Calculated properties

formula, space group, system, functional, remark, result
TiWMoCo, Imm2, "+1% uniaxial strain along [010], other dimensions held", PET-OMat-S (machine-learned potential), -, "E_strained − E_unstrained 1.366 meV per atom; uniaxial stress (+ tensile, − compressive) 2.943 GPa"
Pb2NbIrO6, Fm-3m, -, SevenNet-l3i5 (machine-learned potential), -, longitudinal acoustic velocity (polycrystalline average) 5.371 km/s; aggregate shear-wave velocity VS 2.537 km/s; Debye temperature from elastic constants 358.1 K
AgBi2Sb, Pmmm, -, DFT-LDA, -, atomic volume 27.6 Å^3/atom
La4InSbSe2, P2/m, -, r2SCAN meta-GGA, without LO-TO splitting, highest phonon wavenumber at q = 0 (without LO–TO splitting) 148 cm^-1